Simulation summary

amorphous oxide of In and Zn in the atomic ratio 1:1, O atom (bonded to 2 In and 2 Zn; 3.43 Å from the defect) at an O vacancy (charge +2; the missing O was bonded to 4 In; nearest metals In at 2.3 Å, In at 2.5 Å, In at 2.7 Å, In at 2.8 Å and Zn at 3.1 Å)
functional: r²SCAN
remark: not checked against measurements; a learned potential made the glass; includes a lasting rearrangement of the glass; without the cell's charged background, about 0.2 eV higher per unit of positive charge; with the core hole its sign may differ
initial-state O 1s core-level shift (CLS) from the mean O binding energy in the defect-free film: 0.31 eV
change in the atom's initial-state O 1s binding energy on introducing the defect: 0.30 eV

diffusion of the pair of substitutional Mn and a vacancy on Si sites along the (110) twin boundary in MnP-type NiSi
functional: RPBE
remark: not checked against measurements; a path might leave an antisite behind
diffusion barrier along [001]: 1.27 eV
diffusion barrier along [1-10]: 1.27 eV
lowest-direction migration energy relative to bulk: 0.11 eV
migration barrier in the easiest direction minus the bulk's, plus the segregation energy: -1.18 eV

baddeleyite (zirconia), oxygen vacancy complexed with a lanthanum substitutional on zirconium (V_O–La_Zr), charge 0, spin 1/2, on the O site with 3 Zr at a mean 2.09 Å, about C1 symmetry, nucleus: Zr with 6 O at 2.03 to 2.28 Å, with the most spin
functional: HSE
net spin within the atom's Voronoi cell: 0.249 electrons
s-orbital spin population in the atom's PAW sphere: 0.021 electrons
p contribution to the site's PAW-sphere spin magnetisation: 0.007 electrons
Nd↑ − Nd↓ in the atom's PAW sphere: 0.104 electrons
f-projected spin magnetization within the atom's PAW sphere: 0.001 electrons

amorphous InGaZnO4 with 6.9 OH per nm², band of the Ga-O stretch of O bonded to Ga, Hf, In and Zn (mixed with the Zn-O stretch of O bonded to Ga, Hf, In and Zn; one mode per cell) at the reacting site after the step O-HfCl3* + H2O → O-HfCl2(OH)* + HCl (earlier: HfCl4 binds at O-H and loses Cl as HCl), 1.2 nm² cell
functional: GGA-PBEsol
remark: not checked against measurements; one small patch, and a learned potential made the glass; other bonds also changed, which the equation doesn't show; the product may have lower forms
IIR per cell (E ⊥ surface): 0.7 km/mol